DFT results

Calculations on Co<sub>4</sub>TiSc [F-43m, No. 216] (in the ScZrCo<sub>4</sub> lattice) with DFT-PBEsol yield a mean nearest-neighbour (NN) spacing of 2.529 angstrom and a mean Ti-site bond distance (CN = 16) of 2.836 angstrom.

Calculations on MgZn2Te3 [P63mc] (on the lattice of CdZn2Te3) with DFT-PBEsol yield a mean nearest-neighbour (NN) spacing of 2.661 angstrom and a mean Mg-site bond distance (CN = 4) of 2.756 angstrom.

Calculations on BiCu<sub>4</sub>LiO<sub>4</sub> [C2, No. 5] (-1.5% biaxial strain parallel to (001), zero out-of-plane strain) with DFT-PBEsol yield a mean nearest-neighbour (NN) spacing of 1.877 angstrom, a shortest bond length from Li to its first coordination sphere of 1.947 angstrom and a maximum distance from Li to its first-shell neighbors of 2.035 angstrom.

Calculations on PbZnBiCl [P-6m2] (+2% biaxial strain in the (0001) plane, other dimensions held) with rev-vdW-DF2 yield a mean nearest-neighbour (NN) spacing of 2.877 angstrom, a shortest bond length from Zn to its first coordination sphere of 2.338 angstrom and a maximum distance from Zn to its first-shell neighbors of 2.465 angstrom.

With PBE+D3(BJ), we obtain for ordered MoSe<sub>1.5</sub>Te<sub>0.5</sub> [P3m1, No. 156] (+1.5% biaxial strain parallel to (0001), zero out-of-plane strain) a mean nearest-neighbour (NN) spacing of 2.572 angstrom, a shortest bond length from Mo to its first coordination sphere of 2.538 angstrom and a maximum distance from Mo to its first-shell neighbors of 2.710 angstrom.

Calculations on ordered Ba<sub>0.5</sub>Sr<sub>0.5</sub>BiSb [Cm, No. 8] (in the BaCaBi<sub>2</sub>Sb<sub>2</sub> lattice) with DFT-PBE yield a mean nearest-neighbour (NN) spacing of 3.242 angstrom and a mean Sr-site bond distance (CN = 10) of 3.582 angstrom.

With PBE+D3(BJ), we obtain for Hf3S4Se2 [P-3m1] (+1.5% shear strain between [0001] and [1-100]) a mean nearest-neighbour (NN) spacing of 2.583 angstrom, a shortest bond length from Se to its first coordination sphere of 2.652 angstrom and a maximum distance from Se to its first-shell neighbors of 2.654 angstrom.

Calculations on PtPdGe [I-4m2] (on the lattice of PtNiGe) with DFT-PBEsol yield a mean nearest-neighbour (NN) spacing of 2.448 angstrom and a mean Pd-site bond distance (CN = 8) of 2.575 angstrom.